Calculated properties

Task: estimate the GGA-PBEsol result for silicon-I.
Answer: mean lattice thermal conductivity at 300 K 127.9 W/(m K) and mean lattice thermal conductivity at 300 K with a single isotope of each element 134.2 W/(m K)
When it is measured, the thermal conductivity is 1.45 W/(cm K) (diamond, 300 K).